{"compound": "Nb₂B₃", "space_group": "Cmcm, no. 63", "method": "TASK", "remark": "not checked against measurements", "Sharvin conductance per unit area through the (001) plane [×10¹⁵ S/m²]": 0.808, "Sharvin conductance per unit area through the (100) plane [×10¹⁵ S/m²]": 0.709, "Sharvin conductance per unit area through the (010) plane [×10¹⁵ S/m²]": 0.561, "Sharvin conductance per unit area through the (110) plane [×10¹⁵ S/m²]": 0.706, "Sharvin conductance per unit area through the (101) plane [×10¹⁵ S/m²]": 0.730, "Sharvin conductance per unit area through the (011) plane [×10¹⁵ S/m²]": 0.805}
{"compound": "Ni₂TaGa", "space_group": "Fm-3m, no. 225", "system": "r2SCAN structure", "method": "HSE06 hybrid DFT", "remark": "the lattice has imaginary phonons at 295 K in one or more functionals", "Sharvin conductance per unit area through the (001) plane [×10¹⁵ S/m²]": 0.526, "Sharvin conductance per unit area through the (110) plane [×10¹⁵ S/m²]": 0.553, "Sharvin conductance per unit area through the (111) plane [×10¹⁵ S/m²]": 0.576}
{"compound": "Zr₆CoAs₂", "space_group": "P-62m, no. 189", "system": "r2SCAN structure", "method": "r2SCAN meta-GGA", "Sharvin conductance per unit area through the (0001) plane [×10¹⁵ S/m²]": 0.772, "Sharvin conductance per unit area through the (10-10) plane [×10¹⁵ S/m²]": 0.281, "Sharvin conductance per unit area through the (11-20) plane [×10¹⁵ S/m²]": 0.284, "Sharvin conductance per unit area through the (10-11) plane [×10¹⁵ S/m²]": 0.690}
{"compound": "LaNiSn₂", "space_group": "Cmcm, no. 63", "system": "r2SCAN structure, axes a < c < b", "method": "r2SCAN meta-GGA", "Sharvin conductance per unit area through the (111) plane [×10¹⁵ S/m²]": 0.438}
{"compound": "BaCu₂Ga", "space_group": "R-3m, no. 166", "system": "r2SCAN structure", "method": "HSE06 hybrid DFT", "Sharvin conductance per unit area through the (0001) plane [×10¹⁵ S/m²]": 0.193, "Sharvin conductance per unit area through the (10-10) plane [×10¹⁵ S/m²]": 0.626, "Sharvin conductance per unit area through the (11-20) plane [×10¹⁵ S/m²]": 0.608, "Sharvin conductance per unit area through the (10-11) plane [×10¹⁵ S/m²]": 0.616}
{"compound": "InTaS₂", "space_group": "P-6m2, no. 187", "system": "r2SCAN structure", "method": "r2SCAN meta-GGA", "Sharvin conductance per unit area through the (0001) plane [×10¹⁵ S/m²]": 0.213, "Sharvin conductance per unit area through the (10-10) plane [×10¹⁵ S/m²]": 0.377, "Sharvin conductance per unit area through the (11-20) plane [×10¹⁵ S/m²]": 0.375, "Sharvin conductance per unit area through the (10-11) plane [×10¹⁵ S/m²]": 0.380}
{"compound": "Ni₃Sb", "space_group": "Pmmn, no. 59", "system": "with the a axis shorter than b", "method": "TASK", "remark": "not checked against measurements", "Sharvin conductance per unit area through the (001) plane [×10¹⁵ S/m²]": 0.859, "Sharvin conductance per unit area through the (100) plane [×10¹⁵ S/m²]": 0.977, "Sharvin conductance per unit area through the (010) plane [×10¹⁵ S/m²]": 0.751, "Sharvin conductance per unit area through the (110) plane [×10¹⁵ S/m²]": 0.929, "Sharvin conductance per unit area through the (101) plane [×10¹⁵ S/m²]": 0.961, "Sharvin conductance per unit area through the (011) plane [×10¹⁵ S/m²]": 0.801}
{"compound": "purple plague (AuAl₂)", "space_group": "Fm-3m, no. 225", "system": "r2SCAN structure", "method": "r2SCAN+SOC", "Sharvin conductance per unit area through the (001) plane [×10¹⁵ S/m²]": 0.644, "Sharvin conductance per unit area through the (110) plane [×10¹⁵ S/m²]": 0.655, "Sharvin conductance per unit area through the (111) plane [×10¹⁵ S/m²]": 0.700}
{"compound": "Chevrel-type CdMo₆Se₈", "system": "r2SCAN structure", "method": "DFT (PBEsol)", "Sharvin conductance per unit area through the (0001) plane [×10¹⁵ S/m²]": 0.187, "Sharvin conductance per unit area through the (10-10) plane [×10¹⁵ S/m²]": 0.178, "Sharvin conductance per unit area through the (11-20) plane [×10¹⁵ S/m²]": 0.174, "Sharvin conductance per unit area through the (10-11) plane [×10¹⁵ S/m²]": 0.179}
{"compound": "Li₇Pb₂", "space_group": "P-3m1, no. 164", "system": "r2SCAN structure", "method": "HSE06 hybrid DFT", "Sharvin conductance per unit area through the (0001) plane [×10¹⁵ S/m²]": 0.216, "Sharvin conductance per unit area through the (10-10) plane [×10¹⁵ S/m²]": 0.346, "Sharvin conductance per unit area through the (11-20) plane [×10¹⁵ S/m²]": 0.342, "Sharvin conductance per unit area through the (10-11) plane [×10¹⁵ S/m²]": 0.328}
{"compound": "Ba₂Pd", "space_group": "Pnma, no. 62", "system": "r2SCAN structure, axes b < a < c", "method": "r2SCAN+SOC", "Sharvin conductance per unit area through the (111) plane [×10¹⁵ S/m²]": 0.238}
{"compound": "CaZn₂Al₂", "space_group": "I4/mmm, no. 139", "method": "DFT (PBEsol)", "remark": "not checked against measurements", "Sharvin conductance per unit area through the (001) plane [×10¹⁵ S/m²]": 0.591, "Sharvin conductance per unit area through the (100) plane [×10¹⁵ S/m²]": 0.648, "Sharvin conductance per unit area through the (110) plane [×10¹⁵ S/m²]": 0.654, "Sharvin conductance per unit area through the (101) plane [×10¹⁵ S/m²]": 0.674, "Sharvin conductance per unit area through the (111) plane [×10¹⁵ S/m²]": 0.662, "ballistic conductance per area, mean over all planes [×10¹⁵ S/m²]": 0.657}
{"compound": "ZrSiTe", "space_group": "P4/nmm", "system": "r2SCAN structure", "method": "r2SCAN meta-GGA", "remark": "without dispersion, so weakly bound layers or chains may lie too far apart", "Sharvin conductance per unit area through the (001) plane [×10¹⁵ S/m²]": 0.0745, "Sharvin conductance per unit area through the (100) plane [×10¹⁵ S/m²]": 0.324, "Sharvin conductance per unit area through the (110) plane [×10¹⁵ S/m²]": 0.305, "Sharvin conductance per unit area through the (101) plane [×10¹⁵ S/m²]": 0.308, "Sharvin conductance per unit area through the (111) plane [×10¹⁵ S/m²]": 0.296}
{"compound": "niobium monosulfide", "space_group": "P-6m2, no. 187", "method": "r2SCAN+SOC", "remark": "not checked against measurements", "Sharvin conductance per unit area through the (0001) plane [×10¹⁵ S/m²]": 1.07, "Sharvin conductance per unit area through the (10-10) plane [×10¹⁵ S/m²]": 0.811, "Sharvin conductance per unit area through the (11-20) plane [×10¹⁵ S/m²]": 0.815, "Sharvin conductance per unit area through the (10-11) plane [×10¹⁵ S/m²]": 0.939, "ballistic conductance per area, mean over all planes [×10¹⁵ S/m²]": 0.908}
{"compound": "MgGa₂", "space_group": "Pbam, no. 55", "system": "r2SCAN structure, axes c < a < b", "method": "r2SCAN meta-GGA", "Sharvin conductance per unit area through the (111) plane [×10¹⁵ S/m²]": 0.496}
{"compound": "ZrCuGa", "space_group": "P6₃/mmc, no. 194", "method": "r2SCAN meta-GGA", "remark": "not checked against measurements; the lattice has imaginary phonons at 295 K in one or more functionals", "Sharvin conductance per unit area through the (0001) plane [×10¹⁵ S/m²]": 0.715, "Sharvin conductance per unit area through the (10-10) plane [×10¹⁵ S/m²]": 0.623, "Sharvin conductance per unit area through the (11-20) plane [×10¹⁵ S/m²]": 0.641, "Sharvin conductance per unit area through the (10-11) plane [×10¹⁵ S/m²]": 0.699, "ballistic conductance per area, mean over all planes [×10¹⁵ S/m²]": 0.700}
{"compound": "B2 LiHg", "system": "r2SCAN structure", "method": "LAK", "Sharvin conductance per unit area through the (001) plane [×10¹⁵ S/m²]": 0.769, "Sharvin conductance per unit area through the (110) plane [×10¹⁵ S/m²]": 0.817, "Sharvin conductance per unit area through the (111) plane [×10¹⁵ S/m²]": 0.865}
{"compound": "Nb₅Si₃B", "space_group": "P6₃/mcm, no. 193", "system": "r2SCAN structure", "method": "LAK", "Sharvin conductance per unit area through the (0001) plane [×10¹⁵ S/m²]": 0.504, "Sharvin conductance per unit area through the (10-10) plane [×10¹⁵ S/m²]": 0.428, "Sharvin conductance per unit area through the (11-20) plane [×10¹⁵ S/m²]": 0.431, "Sharvin conductance per unit area through the (10-11) plane [×10¹⁵ S/m²]": 0.474}
{"compound": "ZrOsSi", "space_group": "Pnma, no. 62", "system": "r2SCAN structure, axes b < a < c", "method": "r2SCAN+SOC", "remark": "it has a gap, or nearly one, in some functional, so may be no metal", "Sharvin conductance per unit area through the (111) plane [×10¹⁵ S/m²]": 0.0502}
{"compound": "silver indium selenide", "space_group": "R-3m, no. 166", "system": "r2SCAN structure", "method": "r2SCAN+SOC", "remark": "it has a gap, or nearly one, in some functional, so may be no metal; the lattice has imaginary phonons at 295 K in one or more functionals", "Sharvin conductance per unit area through the (0001) plane [×10¹⁵ S/m²]": 0.0766, "Sharvin conductance per unit area through the (10-10) plane [×10¹⁵ S/m²]": 0.0588, "Sharvin conductance per unit area through the (11-20) plane [×10¹⁵ S/m²]": 0.0587, "Sharvin conductance per unit area through the (10-11) plane [×10¹⁵ S/m²]": 0.0583}
{"compound": "CsCl-type RhIn", "space_group": "Pm-3m", "system": "r2SCAN structure", "method": "r2SCAN meta-GGA", "remark": "the lattice has imaginary phonons at 295 K in one or more functionals", "Sharvin conductance per unit area through the (001) plane [×10¹⁵ S/m²]": 0.590, "Sharvin conductance per unit area through the (110) plane [×10¹⁵ S/m²]": 0.543, "Sharvin conductance per unit area through the (111) plane [×10¹⁵ S/m²]": 0.561}
{"compound": "RbAg₅Se₃", "space_group": "P4/nbm, no. 125", "system": "r2SCAN structure", "method": "DFT (PBEsol)", "remark": "its Fermi surface is small, so slight doping could change this greatly", "Sharvin conductance per unit area through the (001) plane [×10¹⁵ S/m²]": 0.0252, "Sharvin conductance per unit area through the (100) plane [×10¹⁵ S/m²]": 0.0567, "Sharvin conductance per unit area through the (110) plane [×10¹⁵ S/m²]": 0.0557, "Sharvin conductance per unit area through the (101) plane [×10¹⁵ S/m²]": 0.0518, "Sharvin conductance per unit area through the (111) plane [×10¹⁵ S/m²]": 0.0528}
{"compound": "SrAu₂Ge₂", "space_group": "I4/mmm, no. 139", "system": "r2SCAN structure", "method": "LAK", "Sharvin conductance per unit area through the (001) plane [×10¹⁵ S/m²]": 0.615, "Sharvin conductance per unit area through the (100) plane [×10¹⁵ S/m²]": 0.481, "Sharvin conductance per unit area through the (110) plane [×10¹⁵ S/m²]": 0.463, "Sharvin conductance per unit area through the (101) plane [×10¹⁵ S/m²]": 0.501, "Sharvin conductance per unit area through the (111) plane [×10¹⁵ S/m²]": 0.480}
{"compound": "LaZn4", "space_group": "Cmcm", "system": "r2SCAN structure, axes c < a < b", "method": "r2SCAN meta-GGA", "Sharvin conductance per unit area through the (001) plane [×10¹⁵ S/m²]": 0.489, "Sharvin conductance per unit area through the (100) plane [×10¹⁵ S/m²]": 0.400, "Sharvin conductance per unit area through the (010) plane [×10¹⁵ S/m²]": 0.395, "Sharvin conductance per unit area through the (110) plane [×10¹⁵ S/m²]": 0.402, "Sharvin conductance per unit area through the (101) plane [×10¹⁵ S/m²]": 0.449, "Sharvin conductance per unit area through the (011) plane [×10¹⁵ S/m²]": 0.475}